* adsorbed Mn cluster of size n = 5 on Ag(111), lowest-lying isomer found, unreacted with the support: DFT-PBEsol (remark: the same calculation in r2SCAN+rVV10 missed its lab check) Eb = [n E_adatom/slab − E_cluster/slab − (n − 1) E_slab]/n 0.56 eV, energy cost of splitting off one atom as an isolated adatom 0.87 eV, Eb/n relative to isolated gas-phase atoms (positive = bound) 2.86 eV, energy cost of dividing into two surface-bound clusters with 3 and 2 atoms 1.44 eV
* Pd_4 on low-temperature (α) cristobalite SiO2(101), 4.9 F·nm⁻², lowest-lying isomer found, unreacted with the support: DFT-PBEsol (remark: the same calculation in r2SCAN+rVV10 missed its lab check; an atom lies within the surface) Eb = [n E_adatom/slab − E_cluster/slab − (n − 1) E_slab]/n 1.15 eV, energy cost of splitting off one atom as an isolated adatom 2.36 eV
* Ag_2 on OH-covered monoclinic HfO2(-111) (terminal OH: 2.3 nm⁻², bridging OH: 2.3 nm⁻²), lowest-lying isomer found, unreacted with the support: HSE06+D3(BJ)//r²SCAN+rVV10 (remark: the same calculation in r2SCAN+rVV10 missed its lab check) Eb = [n E_adatom/slab − E_cluster/slab − (n − 1) E_slab]/n 0.88 eV, energy cost of splitting off one atom as an isolated adatom 1.76 eV, Eb/n relative to isolated gas-phase atoms (positive = bound) 1.61 eV
* 1T-PtSe2-monolayer-supported Ta2 cluster, lowest energy found, reactions with the surface allowed: DFT-PBEsol (remark: the same calculation in r2SCAN+rVV10 missed its lab check; an atom lies within the surface; it reacts with the surface, and a lower structure may well be missing) Eb = [n E_adatom/slab − E_cluster/slab − (n − 1) E_slab]/n 0.59 eV
* Ag_6 on single-layer MoSe2, lowest-lying isomer found, unreacted with the support: DFT-PBEsol (remark: the same calculation in r2SCAN+rVV10 missed its lab check) Eb = [n E_adatom/slab − E_cluster/slab − (n − 1) E_slab]/n 1.12 eV, energy cost of splitting off one atom as an isolated adatom 1.97 eV, formation energy per atom relative to the bulk metal 1.15 eV, Eb/n relative to isolated gas-phase atoms (positive = bound) 1.94 eV, energy cost of dividing into two surface-bound clusters with 4 and 2 atoms 2.16 eV, energy cost of dividing into two surface-bound clusters with 3 and 3 atoms 2.44 eV